Computed values

We ran r2SCAN+rVV10 on NbTe8Zr3 (R-3m) and found that its band centre from the Fermi level (filled shells, Te 5p) is -2.78 eV.

We ran r2SCAN+U on AgC4Mn3O12 (R32) and found that its volume is 10.8 Å³/atom.

We ran r2SCAN on Ca2GaNi3 (P63/mmc) and found that its field gradient Vzz (Ca) is 0.22 ×10²¹ V/m², its field gradient's asymmetry (Ca) is 0.00, its quadrupole coupling size (Ca) is 0.215 MHz, its highest NQR line (Ca) is 0.046 MHz, its field gradient Vzz (Ni) is -3.48 ×10²¹ V/m² and its field gradient's asymmetry (Ni) is 0.37.

We ran r2SCAN+rVV10 on Ag2Br6CdSn (R3) and found that its mean Bader basin volume (Ag) is 20.1 Å³, its mean Bader basin volume (Cd) is 17.2 Å³, its mean Bader basin volume (Sn) is 23.3 Å³ and its mean Bader basin volume (Br) is 34.2 Å³.

When Cr2CuMnO6 (R3) is calculated with HSE06, the sizes of the largest moments within atomic spheres (Mn) is 2.74 μB, the sizes of the largest moments within atomic spheres (Cr) is 2.44 μB, the sizes of the largest moments within atomic spheres (Cu) is 0.74 μB and the sizes of the largest moments within atomic spheres (O) is 0.12 μB.

We ran r2SCAN on Ho2Zn17 (R-3m) and found that its width of hyperbolic range is 0.00 eV and its mean interband ε2 from 800 to 2500 nm is 49.

We ran r2SCAN shifted to the HSE06 gap on Gd2O9W2 (Pbcn) and found that its refractive index at 589 nm (along a) is 2.23, its refractive index at 589 nm (along b) is 2.22 and its refractive index at 589 nm (along c) is 2.14.

We ran r2SCAN on NiPb3Tm5 (P63/mcm) and found that its volume is 25.5 Å³/atom.